Computed values

amorphous InGaZnO4, O atom (bonded to 1 In, 2 Ga and 1 Zn; to 1 In and 2 Ga without the defect; 3.59 Å from the defect) at interstitial H (charge -1; as a hydroxyl; nearest metals Zn at 2.5 Å, Ga at 2.6 Å, Ga at 2.6 Å, Zn at 2.7 Å and In at 3.0 Å) | LAK on r2SCAN geometries (remark: such values missed their lab check; a learned potential made the glass; it may ionize in a larger cell; metals trap two of the electrons, and in HSE06 such forms are almost never as stable as charge +1; includes a lasting rearrangement of the glass) | quadrupole coupling C_Q of ¹⁷O -3.93 MHz